First-principles data

- BaCo₄O₈ in R3̄m, no. 166: hybrid DFT (HSE06) computed bandgap energy 2.4 eV
- BiCa₂O₆Sc in P2₁/c, no. 14: hybrid DFT (HSE06) computed bandgap energy 3.7 eV
- Al32SnGe15S16 in P-4: r2SCANh computed bandgap energy 1.8 eV
- Ga₆Nd in P4/nbm, no. 125: r2SCAN+rVV10 (remark: 4f levels left out) computed bandgap energy 0.0 eV
- In7Sb24AsS48 in Cm: r2SCAN+rVV10 computed bandgap energy 1.4 eV
- CuRbSe₄Sm₂ in Cmcm, no. 63: TASK (remark: 4f levels left out) computed bandgap energy 1.6 eV
- CuBe15S16 in I-42m: hybrid DFT (HSE06) computed bandgap energy 1.0 eV
- ordered Sc₀.₅In₀.₅N in Pmma, no. 51: hybrid DFT (HSE06) computed bandgap energy 1.9 eV
- aluminium niobate in I4₁md, no. 109: DD-r2SCANH with spin-orbit coupling computed bandgap energy 4.4 eV
- CaAl(HAsO4)(AsO4)·2H2O in P21: r2SCAN+rVV10 computed bandgap energy 4.6 eV
- TiNb2Si6 in C222: DFT (r2SCAN) computed bandgap energy 0.0 eV
- SrTi2Nb2O6 in P4/mmm: hybrid DFT (HSE06) computed bandgap energy 0.0 eV
- GeO₁₆Sn₅Sr₄ in Cm, no. 8: DD-r2SCANH with spin-orbit coupling computed bandgap energy 5.1 eV
- Ce4Ni3Ga16 in P4/mmm: DFT (r2SCAN) computed bandgap energy 0.0 eV
- CdC₄N₂H₁₄Br₄ in P2₁/c, no. 14: hybrid DFT (HSE06) computed bandgap energy 4.0 eV
- NaNbS₂ in P6₃/mmc, no. 194: evGW0 computed bandgap energy 1.2 eV